When F_i in AsGa4Sb3 (I-42m) is calculated with a hydrogen-like model (on r2SCAN+rVV10's band mass) (remark: a hydrogen-like estimate), the acceptor transition level relative to the valence band maximum is 0.02 eV and the ionization energy of the deepest defect level, measured from the nearer band edge is 0.02 eV.